Simulation summary

Compound	Space group	System	Method	Remark	Result
hexagonal CaHg2	P6/mmm, No. 191	(11-20) face, 12.2 Å film	r2SCAN+D3(BJ)-ATM+SOC	doubtful	density of states within about 0.2 eV of the Fermi level 0.625 states/eV per atom
Na3Ba3PBi2	P-62m	(10-10) surface, 7.2 Å film	PBEsol	doubtful: the gap is so narrow that the bands may be crossed or inverted	calculated smallest direct gap 0.109 eV